DFT results

Q: What does HSE06 give for CuGeSiP3 (Cm) (-2.25% biaxial strain in the (100) plane, other dimensions held)?
A: The theoretical band gap Eg is 0.00 eV.

Task: estimate the rev-vdW-DF2 result for Br4 Ti2 Zn1 (No. 12).
Answer: formation energy from the elements -1.08 eV atom⁻¹

Task: estimate the r2SCAN result for Ge3 Pu1 (No. 221) (remark: not the ground state).
Answer: mean atomic volume 19.3 Å³ per atom

Q: What does SCAN give for ScInO3 (R-3)?
A: The hole conductivity effective mass (directional harmonic mean) is 2.294 m_e.

Q: What does r2SCAN give for fergusonite LuNbO4 (-2% [010] uniaxial strain)?
A: The mean atomic volume is 11.7 Å³ per atom.

Q: What does r2SCAN give for Co1 F3 (No. 221) (remark: doubtful)?
A: The longitudinal acoustic velocity (polycrystalline average) is 7.125 km/s, the transverse sound velocity vt of the polycrystalline aggregate is 3.593 km/s and the Debye temperature from elastic constants is 501.8 K.

Task: estimate the r2SCAN result for La6InGa (P-6m2) (at 3 GPa).
Answer: mean atomic volume 29.4 Å³ per atom

Q: What does r2SCAN+rVV10 give for Si1 Sn1 Te3 (No. 162)?
A: The mean atomic volume is 31.6 Å³ per atom.